Calculated properties

Crystal & Symmetry & Functional & Theoretical band gap [eV] \\
\hline
Ba$_{5}$In$_{2}$As$_{6}$ (barium indium arsenide) & No. 55 & HSE & 0.58 \\